Formula  Symmetry  Case  Method  Result
Zn4Th  #139  neutral Zn vacancy (V_Zn) (5-fold site), biaxial ε_∥ = -1.5% on (001), 25 atoms/cell  DFT-r2SCAN  density of states within about 0.4 eV of the Fermi level 0.589 states/eV per atom
YSc2InN4  R-3m  neutral In-on-Sc antisite, 32-atom cell  DFT-HSE06  theoretical widest gap near the Fermi level 1.901 eV; theoretical gap between filled and empty levels 1.901 eV
In3Ag2Au3Pd4  #44  (010) surface, 18.9-Å-thick slab  DFT-r2SCAN  density of states within about 0.2 eV of the Fermi level 0.358 states/eV per atom
ordered Al0.75In0.25Sb  #215  -  DFT-r2SCAN  volume 30.8 Å³ per atom